| Compound | Functional | Remark | Adsorption energy from the free atom (negative if bound) [eV] |
|---|---|---|---|
| a single Ir adatom on bare GaN(10-10) | rev-vdW-DF2 | the same calculation in r2SCAN+rVV10 missed its lab check on metal adatoms | -3.960 |
| single Rh adatom on Rh(111) with a 3:1 Rh:Mn mixed surface layer | RPBE | the same calculation in r2SCAN+rVV10 missed its lab check on metal adatoms; the added element's arrangement is assumed | -3.757 |
| a single Cu adatom on Co(0001) with In in a quarter of its top layer | r2SCAN+rVV10 | this method missed its lab check on metal adatoms; the added element's arrangement is assumed | -3.396 |
| a single Ni adatom on Ti(0001) | RPBE | the same calculation in r2SCAN+rVV10 missed its lab check on metal adatoms | -4.387 |
| a single Cu adatom on Cu(111) with a quarter monolayer of S | r2SCAN+rVV10 | this method missed its lab check on metal adatoms; the added element's arrangement is assumed | -3.966 |
| single Co adatom on monolayer h-BN | rev-vdW-DF2 | the same calculation in r2SCAN+rVV10 missed its lab check on metal adatoms | -0.565 |
| isolated Ru adatom on Au(111) | r2SCAN+rVV10 | this method missed its lab check on metal adatoms | -3.263 |
| isolated Hf adatom on Ta(110) | PBEsol | the same calculation in r2SCAN+rVV10 missed its lab check on metal adatoms | -6.441 |
| one Ag atom adsorbed on bare NiSi(010) (Pnma, b < a and b < c) | RPBE | the same calculation in r2SCAN+rVV10 missed its lab check on metal adatoms; the thin slab distorts; the surface is metastable, as it has a lower form | -2.174 |
| a single Cu adatom on Si(111), with one F on each top Si atom | PBEsol | the same calculation in r2SCAN+rVV10 missed its lab check on metal adatoms; the adatom is metastable, as it's lower once it enters or rearranges the surface; an idealized termination | -1.318 |
| lone Ru adatom on the In-alloyed W(110) surface, with In in 25% of top-layer sites | r2SCAN+rVV10 | this method missed its lab check on metal adatoms; the added element's arrangement is assumed | -6.066 |
| single Mo adatom on Mo(110) with a 3:1 Mo:Ag mixed surface layer | PBEsol | the same calculation in r2SCAN+rVV10 missed its lab check on metal adatoms; the added element's arrangement is assumed | -5.947 |